Simulation summary

* Nb6Cr2Sn (Imm2): PET-OMat-S (machine-learned potential) Voigt–Reuss–Hill shear modulus 37.19 GPa, E_VRH 103.4 GPa, frequency of the highest optical mode at Γ in the computed cell 240.2 cm-1, energy of mixing ΔE_mix (reference states: Nb8Sn and Cr8Sn, both in space group I4/mmm) 19.96 meV/atom, Poisson's ratio (Hill) 0.391, polycrystalline P-wave velocity 4.983 km/s
* Sr2In3 (No. 43), neutral In monovacancy (V_In) (10-fold site), supercell size: 30 atoms, chemical potential limit: In-rich: DFT (PBEsol) E_f 0.99 eV
* Ba2GeSe4 (No. 11), Sn substitutional on Ge (Sn_Ge), sublattice concentration 1/4: DFT (r2SCAN) calculated maximum gap around the Fermi energy 1.865 eV, calculated electronic gap between occupied and empty levels 1.865 eV
* Sr2IrPtSn4 (No. 38): r2SCAN+SOC (remark: doubtful: it includes the strain energy of another functional's geometry) heat of formation -0.68 eV/atom
* CaTiGeO5 (C2/c), V substituting for Ti, 1 in 4: DFT (r2SCAN) a-axis lattice constant 6.627 Å, lattice parameter b 8.883 Å, cell parameter along the c axis 7.093 Å, average distance from the impurity site to the 6 nearest atoms 1.948 Å, relative change in volume per atom -1.042 %
* (001) SrPdP surface (No. 198), 9.5 Å thin film: hybrid DFT (HSE06) (remark: doubtful: it includes the strain energy of another functional's geometry) E_surf 0.95 J m⁻²
* CsMnBr3 (P63/mmc): SevenNet-l3i5 (machine-learned potential) (remark: not the ground state) bulk modulus 12 GPa
* (110) VW3 surface (No. 225), 8.8 Å thin film: MACE-MPA-0 (machine-learned potential) E_surf 3.24 J m⁻²